Simulation summary

WC predicts that HfZr3C2N2 [Cm] (remark: doubtful: it includes the strain energy of another functional's geometry) has an E_f of -1.49 eV/atom.
DFT-LDA predicts that an isolated sheet of ordered Bi2S1.5Te1.5 (uniaxial ΔL/L0 = +3% along the in-plane direction orthogonal to a shortest lattice vector) has an effective mass of electrons of 0.11 m₀.
DFT-LDA predicts that cubic diamond (C) has a Hill shear modulus of 534.0 GPa, an E_Hill of 1155 GPa, an elastic stiffness constant C11 of 1083 GPa, an elastic stiffness constant C12 of 149.0 GPa and an elastic stiffness constant C44 of 584.0 GPa. In the lab, it shows a shear modulus of 540 GPa (diamond, 298 K, polycrystalline average), a Young's modulus of 1000 GPa (diamond, type IIa), a C11 of 1078 GPa (diamond), a C12 of 125 GPa (diamond, 300 K) and a C44 of 576 GPa (cubic, single crystal).
PBE+U gives NaSbOSe [R3m] an effective mass of electrons of 0.31 m₀.
GW (G0W0@PBE) gives Sc3GaN4 [Cmmm] a computed minimum direct energy gap of 1.380 eV.
DFT (PBEsol) gives ordered Ta0.5Nb0.5Ir [P4/mmm] (-0.8% isotropic strain within the (001) plane) an a of 2.824 Å, a lattice parameter c of 7.751 Å, a density of 17.68 g cm⁻³, a mean nearest-neighbour distance of 2.780 Å, a shortest Ta–neighbor distance in the first coordination shell of 2.776 Å and a d_max from Ta to its first coordination shell of 2.824 Å.
DFT (PBE) gives KSrCO3F [P-6m2] (-2% isotropic strain within the (0001) plane) a strain energy of 5.459 meV atom⁻¹ and a ⟨σ∥⟩ (tension positive) of -2.432 GPa.
DFT (PBEsol) predicts that Cu2Cd3P10 [R3m] (uniaxial strain ε = -0.5% along [1-100]) has a V/N of 18.8 Å3/atom.
r2SCAN meta-GGA predicts that Rb2Au2I5Cl [Cm] (-3% isotropic strain within the (100) plane) has a strain energy of 8.591 meV atom⁻¹ and a ⟨σ∥⟩ (tension positive) of -1.230 GPa.
DFT-LDA gives BiSbSTe2 [R3m] (under biaxial strain of +2.4% in the (0001) plane, other dimensions fixed) a hole effective mass (harmonic mean over directions) of 0.307 m₀.
DFT (PBEsol) predicts that AlGa3N4 [Pm] has a V/N of 11.1 Å3/atom.
DFT (PBEsol) gives ordered Mg0.25Zn0.75Te [I-42m] a density of 5.203 g cm⁻³, a mean nearest-neighbour distance of 2.646 Å, an a of 6.159 Å, a lattice parameter c of 12.30 Å and an average of the 4 shortest interatomic distances from the Te site of 2.667 Å.